{"compound": "Ca2SnO4 (calcium orthostannate)", "space_group": "Pbam, #55", "system": "temperature: 300", "method": "r2SCAN+rVV10", "κL along the highest-κ direction at 300 K (r2SCAN, BTE) [W m⁻¹ K⁻¹]": 18.54, "lattice contribution to the thermal conductivity at 300 K (directional average, single isotope per element, r2SCAN + BTE) [W m⁻¹ K⁻¹]": 12.80, "four-phonon (4ph) share of scattering among the phonons responsible for heat transport at 300 K from the Peierls–Boltzmann equation in r2SCAN [%]": 5.1, "cutoff MFP giving half of the total lattice thermal conductivity at 300 K by the BTE with the r2SCAN meta-GGA [nm]": 37.8, "aa component of the lattice thermal conductivity tensor at 300 K (BTE with r2SCAN force constants) [W m⁻¹ K⁻¹]": 9.64, "κ_lat,b (300 K, BTE, r2SCAN) [W m⁻¹ K⁻¹]": 9.52}
{"compound": "cubic pyrochlore calcium pyrotantalate", "method": "G0W0 with the Bethe-Salpeter equation (from r2SCAN)", "theoretical Eg^opt (G0W0+BSE) [eV]": 4.30, "lowest G₀W₀-BSE excitation energy at Q = 0 [eV]": 4.30, "theoretical excitonic binding energy entering the optical bandgap [eV]": 0.32}
{"compound": "CaMgCd2O4", "space_group": "Pmn2_1, #31", "method": "r2SCAN meta-GGA", "compression modulus [GPa]": 98}
{"compound": "ScTeS", "space_group": "P-1, #2", "system": "temperature: 600, bands: hse06, carriers: holes, doping: 19", "method": "r2SCAN's bands fitted to HSE06's (with spin-orbit coupling)", "SOC-included HSE06 gap of the input bands [eV]": 1.04}